Calculated properties

With PET-OMAD-S (machine-learned potential), we obtain for the Pd1 Sr2 (1 0 1) surface (I4/mcm, No. 140) (10.1 Å thick film) a specific surface energy of 0.40 J m-2.
Calculations on the Ba1 Mg3 (0001) surface (P6₃/mmc, No. 194) (8.0 Å thick film) with DFT-HSE06 (remark: doubtful: it includes the strain energy of another functional's geometry) yield a specific surface energy of 0.48 J m-2.
With DFT (LDA), we obtain for the Ba1 Ge1 Ni1 (1 0 0) surface (Pnma, No. 62) (8.8 Å thick film) (remark: doubtful: it includes the strain energy of another functional's geometry) a specific surface energy of 0.80 J m-2.
With DFT-PBEsol, we obtain for the (100) surface of Cs2PbCl2Br2 (I4/mmm) (11.2 Å film) a specific surface energy of 0.11 J m-2.